DFT results

[rev-vdW-DF2] monoclinic PtSeSO8 (Cm), under biaxial strain of -0.8% in the (010) plane: computed direct gap Eg,dir = 1.878 eV